r²SCAN predicts that the (0 0 1) facet of tetragonal zirconium tantalum nitride (ZrTa2N) in P4/nmm, No. 129 (terminated by ZrN over Ta) has a vertical relaxation of surface nitrogen (negative towards the centre of the slab) of 0.06 Å and a vertical relaxation of surface zirconium (negative towards the centre of the slab) of -0.15 Å.
r2SCAN+rVV10 with HSE06 band edges predicts that a Ga atom occupying a Ge lattice site in trigonal Ge3Se2Te in P3m1, No. 156 (Wyckoff position 1c at (2/3, 1/3, 0.68)) has an acceptor level (0/-1) above Ev of 0.00 eV and an acceptor level (0/-1) below Ec of 0.69 eV.
r2SCAN+U predicts that the (1 0 0) facet of orthorhombic yttrium titanium oxide (Y3Ti4O12) in Pnma, No. 62 (terminated by 2 O over Y and O) has a vertical relaxation of surface oxygen (negative towards the centre of the slab) of -0.19 Å.
r²SCAN gives the neutral Si vacancy in monoclinic cobalt aluminum silicide (CoAlSi) in P2_1/m, No. 11 (silicon-rich environment) (remark: ends as Co on Si's site beside a vacancy of Co) an unrelaxed defect formation energy of 2.65 eV and a ΔM_net of 0.0 Bohr magnetons.
r²SCAN predicts that the (1 1 0) facet of monoclinic calcium palladium antimonide (Ca2Pd2Sb) in C2/c, No. 15 (terminated by half a layer of Ca over Pd) has a WF of 2.34 eV.
HSE gives a defect pair of an As atom occupying a Ge lattice site and the O vacancy in rutile GeO2 in P4_2/mnm, No. 136 an association energy ((As_{Ge}–V_{O}) (q = +3) from As_{Ge} (q = +1) + V_{O} (q = +2), > 0 is attractive) of -0.80 eV, an association energy ((As_{Ge}–V_{O}) (q = +1) from As_{Ge} (q = +1) + V_{O} (q = 0), > 0 is attractive) of 1.46 eV and an association energy ((As_{Ge}–V_{O}) (q = -1) from As_{Ge} (q = -1) + V_{O} (q = 0), > 0 is attractive) of 1.43 eV.
r²SCAN gives the (1 0 0) facet of orthorhombic lead oxide (PbO2) in Pnma, No. 62 (terminated by O over O and Pb) an azimuthally averaged tensile surface stress of 1.3 N/m.
r2SCAN+rVV10 predicts that rhombohedral AsCeNSn in R-3m, No. 166 has an E_hull of 0.0 meV per atom, an atomization energy per atom of 4.98 eV atom⁻¹, a calculated density of 6.58 g/cm^3 and a spin-orbit-corrected formation energy per atom of -1.061 eV atom⁻¹.
r2SCAN+rVV10 predicts that triclinic C16H10O10Zn2 in P-1, No. 2 has a layer thickness between outermost atomic planes of 11.32 Å, an interlayer spacing in the crystal of 11.65 Å and a closest interlayer contact distance of 1.66 Å.
r²SCAN gives the (100) surface of Sr2Au4Ge3Si in P-4m2 (ending in SrAu2Ge2 over SrAu2GeSi) a WF of 3.98 eV.
r2SCAN with HSE06 band edges predicts that the B vacancy in orthorhombic B5IO9Ra2 in Pnn2, No. 34 (4c site (0.26, 0.99, 0.13), most favorable growth conditions for this defect) (remark: further charges may be stable) has a formation energy at the VBM for charge state -3 of 13.84 eV.
r²SCAN gives Ga in dilute solid solution in tetragonal SrIn4 intermetallic in I4/mmm, No. 139 (remark: it replaces In; with a chemical potential of -0.09 eV for the replaced atom) a ΔH_sol (elemental solute reference) of -0.09 eV.
HSE predicts that a random solid solution of Y0.5Ga1.5Se3 in Cc, No. 9 (remark: The cell didn't keep the structure that is given, since its atoms moved up to 1.9 Å from their sites, so its values are those of a distorted form) has a calculated electronic band gap Eg with SOC included of 2.10 eV.
r²SCAN predicts that a (0 0 1)-oriented chalcopyrite AsGa2P surface (terminated by half a layer of Ga over AsP) has an unoccupied surface-state depth (Ec − Ess) of 0.51 eV and an azimuthally averaged tensile surface stress of 0.0 N/m.
r²SCAN predicts that a (1 0 0)-oriented half-Heusler PtSbYb surface (terminated by half a layer of Pt over YbSb) has a sphere-integrated magnetic moment of the topmost ytterbium atoms of 0.38 Bohr magnetons.
r²SCAN gives a (1 0 0)-oriented L21 Co2GaV surface (terminated by 2 Co over VGa) a WF of 4.18 eV.
HSE predicts that a Cu-on-Ta antisite defect in orthorhombic rubidium copper tantalum selenide (Rb2CuTaSe4) in Fddd, No. 70 has a donor level (+1/0) above Ev of 0.29 eV, a donor level (+1/0) below Ec of 2.62 eV, an acceptor level (0/-1) above Ev of 1.63 eV, an acceptor level (0/-1) below Ec of 1.28 eV, a double acceptor level (-1/-2) above Ev of 1.96 eV and a double acceptor level (-1/-2) below Ec of 0.95 eV.
r2SCAN with HSE06 band edges predicts that the O vacancy in orthorhombic Lu2Mo3O12 (8d site (0.24, 0.32, 0.48), growth conditions most favorable to the defect) has a defect formation energy with EF halfway between the VBM and CBM of 1.04 eV.
r²SCAN gives Cu in dilute solid solution in orthorhombic niobium carbide (Nb2C) in Pnma, No. 62 (remark: it replaces Nb; with a chemical potential of -0.29 eV for the replaced atom) a ΔH_sol (elemental solute reference) of 2.60 eV.
r²SCAN predicts that the (101) surface of NbGa2Al in I-4m2 (ending in half a plane of Ga over Ga and Nb) has a WF of 4.55 eV.
r2SCAN with HSE06 band edges predicts that O vacancy in Nb9VO25 in I-4 (site 8g at 0.18 0.78 0.01, in the growth that favours it most) (remark: further charges may be stable; By its imaginary polar vibration the perfect crystal would distort at 0 K, and these numbers are for the undistorted form) has a formation energy at the VBM for charge state +2 of -4.66 eV, a formation energy at the VBM for charge state +1 of -1.16 eV and a formation energy at the VBM for charge state 0 of 2.35 eV.
r²SCAN gives the (8 0 -1) facet of monoclinic LaMg3Zn2 intermetallic in C2/m, No. 12 (terminated by LaMgZn over Mg4Zn2) a surface energy γ of 0.99 J/m².
r2SCAN with HSE06 band edges gives a C atom occupying a B lattice site in orthorhombic holmium molybdenum boride (HoMoB4) in Pbam, No. 55 (Wyckoff position 4h (0.11, 0.55, 0.5), at the chemical potential limit most favourable to the defect) (remark: further charges may be stable) a formation energy at the VBM for charge state +1 of 0.32 eV and a formation energy at the VBM for charge state 0 of 0.82 eV.
r²SCAN predicts that a (0 0 1)-oriented tetragonal B2PTa5 surface in I4/mcm, No. 140 (terminated by half a layer of P over 2 Ta) has an azimuthally averaged tensile surface stress of 2.8 N/m.